Calculated properties

When calcium and tantalum co-doped zinc blende AlN, 33.3 at.% Ca and 16.7 at.% Ta on the cation sublattice (fully relaxed Al24Ca16Ta8N48 supercell, one special quasi-random structure) is calculated with r2SCAN+rVV10, the N effective coordination number is 3.0 and the average bond length lav of N is 1.949 Å.
When halite-type Al0.67Sc0.33N with gallium replacing 16.7% of the host cations (fully relaxed Al24Sc16Ga8N48 supercell, one special quasi-random structure) is calculated with r2SCAN+rVV10, the N effective coordination number is 5.8 and the average bond length lav of N is 2.108 Å.
When vacancy-compensated Ca-doped wurtzite Al0.67Sc0.33N (Ca on 12.5% of cation sites, vacancies on 4.17% of N sites) (fully relaxed Al26Sc16Ca6N46 supercell, one special quasi-random structure) is calculated with r2SCAN+rVV10, the N effective coordination number is 3.6 and the average bond length lav of N is 1.966 Å.
When wz-AlN:Be,Sn with 4.17% Be and 4.17% Sn as percentages of all cation sites (fully relaxed Al44Be2Sn2N48 supercell, one special quasi-random structure) is calculated with r2SCAN+rVV10, the N effective coordination number is 4.0 and the average bond length lav of N is 1.892 Å.
When wz-GaN:Zn,Zr with 8.33% Zn and 8.33% Zr as percentages of all cation sites ((0001)-oriented film at 0% biaxial strain, single Ga40Zn4Zr4N48 special quasirandom structure) is calculated with r2SCAN+rVV10, the N effective coordination number is 3.9 and the average bond length lav of N is 1.963 Å.
When halite-type Al0.67Sc0.33N with lanthanum replacing 8.33% of the host cations (fully relaxed Al28Sc16La4N48 supercell, one special quasi-random structure) is calculated with r2SCAN+rVV10, the N effective coordination number is 4.7 and the average bond length lav of N is 2.079 Å.
We ran r2SCAN+rVV10 on rocksalt Al0.75Sc0.25N co-doped with 4.17% Zn on the cation sublattice and 4.17% O on the anion sublattice (fully relaxed Al34Sc12Zn2N46O2 supercell, one special quasi-random structure) and found that its N effective coordination number is 5.8, its average bond length lav of N is 2.076 Å, its O effective coordination number is 5.5 and its average bond length lav of O is 2.122 Å.
When wz-AlN:Li,P with 4.17% Li and 4.17% P as percentages of all cation sites (fully relaxed Al44Li2P2N48 supercell, one special quasi-random structure) is calculated with r2SCAN+rVV10, the N effective coordination number is 3.8 and the average bond length lav of N is 1.870 Å.
We ran r2SCAN+rVV10 on Al0.67Sc0.33N (wurtzite), In content 2.08% of cation sites (fully relaxed Al31Sc16InN48 supercell, one special quasi-random structure) and found that its N effective coordination number is 3.8 and its average bond length lav of N is 1.951 Å.
We ran r2SCAN+rVV10 on zinc and vanadium co-doped zinc blende AlN, 16.7 at.% Zn and 8.33 at.% V on the cation sublattice (fully relaxed Al36Zn8V4N48 supercell, one special quasi-random structure) and found that its N effective coordination number is 3.8 and its average bond length lav of N is 1.892 Å.
We ran r2SCAN+rVV10 on layered hexagonal (held flat) Al0.67Sc0.33N with Ga on 8.33% of the cation sites (clamped to the wurtzite phase's (0001) plane at -1% biaxial strain, one quasi-random Al28Sc16Ga4N48 cell) and found that its N effective coordination number is 3.4 and its average bond length lav of N is 1.882 Å.
When rock salt Al0.83Sc0.17N with Ga on 50% of the cation sites (stress-free, one quasi-random Ga24Al16Sc8N48 cell) is calculated with r2SCAN+rVV10, the N effective coordination number is 5.9 and the average bond length lav of N is 2.098 Å.
When wz-GaN:Li,Zr with 4.17% Li and 8.33% Zr as percentages of all cation sites (fully relaxed Ga42Zr4Li2N48 supercell, one special quasi-random structure) is calculated with r2SCAN+rVV10, the N effective coordination number is 3.9 and the average bond length lav of N is 1.959 Å.
When wz-AlN:Ca,Zr with 8.33% Ca and 8.33% Zr as percentages of all cation sites ((0001)-oriented film at -1% biaxial strain, single Al40Ca4Zr4N48 special quasirandom structure) is calculated with r2SCAN+rVV10, the N effective coordination number is 3.7 and the average bond length lav of N is 1.910 Å.
We ran r2SCAN+rVV10 on Hf-doped layered hexagonal Al0.67Sc0.33N with charge-compensating cation vacancies (Hf on 12.5%, vacancies on 4.17% of cation sites), layers held flat (fully relaxed Al24Sc16Hf6N48 supercell, one special quasi-random structure) and found that its N effective coordination number is 4.3 and its average bond length lav of N is 2.034 Å.
When In-substituted Ga0.75Sc0.25N in the layered hexagonal phase, kept flat, with In at 4.17% cation-site occupancy (fully relaxed Ga34Sc12In2N48 supercell, one special quasi-random structure) is calculated with r2SCAN+rVV10, the N effective coordination number is 4.0 and the average bond length lav of N is 2.022 Å.
We ran r2SCAN+rVV10 on wurtzite AlN with Ca on 4.17% of the cation sites and Sn on 4.17% of the cation sites (stress-free, one quasi-random Al44Ca2Sn2N48 cell) and found that its N effective coordination number is 3.9 and its average bond length lav of N is 1.902 Å.
We ran r2SCAN+rVV10 on rs-AlN with 12.5 cation% Mg and 12.5 cation% Si (fully relaxed Al36Mg6Si6N48 supercell, one special quasi-random structure) and found that its N effective coordination number is 5.8 and its average bond length lav of N is 2.013 Å.
When calcium and zirconium co-doped zinc blende GaN, 12.5 at.% Ca and 12.5 at.% Zr on the cation sublattice (fully relaxed Ga36Ca6Zr6N48 supercell, one special quasi-random structure) is calculated with r2SCAN+rVV10, the N effective coordination number is 3.7 and the average bond length lav of N is 1.986 Å.
When rock-salt Al0.67Sc0.33N with 18.8% of the cations replaced by Zn and 6.25% of the N atoms removed for charge neutrality (fully relaxed Al23Sc16Zn9N45 supercell, one special quasi-random structure) is calculated with r2SCAN+rVV10, the N effective coordination number is 5.5 and the average bond length lav of N is 2.093 Å.
We ran r2SCAN+rVV10 on sphalerite-structure Al0.83Sc0.17N:La (2.08 at.% of cations) (fully relaxed Al39Sc8LaN48 supercell, one special quasi-random structure) and found that its N effective coordination number is 3.8 and its average bond length lav of N is 1.924 Å.
When Al0.83Sc0.17N (wurtzite), In content 4.17% of cation sites (fully relaxed Al38Sc8In2N48 supercell, one special quasi-random structure) is calculated with r2SCAN+rVV10, the N effective coordination number is 3.8 and the average bond length lav of N is 1.923 Å.
When wz-AlN:Li,Si with 2.08% Li and 4.17% Si as percentages of all cation sites (fully relaxed Al45Si2LiN48 supercell, one special quasi-random structure) is calculated with r2SCAN+rVV10, the N effective coordination number is 3.9 and the average bond length lav of N is 1.881 Å.
We ran r2SCAN+rVV10 on wurtzite GaN with Mg on 8.33% of the cation sites and Si on 8.33% of the cation sites ((0001) film at -2% biaxial strain, one quasi-random Ga40Mg4Si4N48 cell) and found that its N effective coordination number is 3.8 and its average bond length lav of N is 1.906 Å.